Calculations on scandium diffusion by exchange with a vacancy in TaN (space group P-6m2, #187) (on Ta's site, paired with a vacancy of Ta) with r²SCAN yield a q_Bader(Sc) at the transition state of 1.65 e, a m_Sc at the TS of 0 μ_B, a relaxation volume ΔV_rel at the transition state of -0.4 Å³, a minimum Sc-N distance at the transition state of 2.22 Å and a minimum Sc-Ta distance at the transition state of 2.84 Å. With r²SCAN, we obtain for an extra Sc atom in porous organosilicate glass (SiCOH) with two methyl groups to three Si (charge +1, mean over cells' lowest sites) (remark: the glass is a bond-switching model) a net atomic charge of Sc from Bader analysis of 2.04 e and a total spin moment of the cell of 0.0 μ_B. Calculations on Sc adatom on a free-standing 1T-HfS2 monolayer with a nearest-neighbour S divacancy across the layer, one vacancy in the top and one in the bottom face (where it lands) with r²SCAN+rVV10 yield a net atomic charge of Sc from Bader analysis of 1.54 e, a Hirshfeld magnetic moment of Sc of 0.17 μ_B, a total spin moment of the cell of 1 μ_B, a shortest Sc-S distance of 2.40 Å and a shortest Sc-Hf distance of 3.21 Å. With r²SCAN, we obtain for a substitutional scandium impurity at the silicon site complexed with a substitutional phosphorus impurity at the silicon site in 4H-SiC (4H polytype, charge 0, on the Si site with 4 C at 1.88 to 1.89 Å, atom: Sc with 4 C at 2.10 to 2.14 Å, part of the defect) a QTAIM atomic charge of Sc in the ground state of 1.71 e.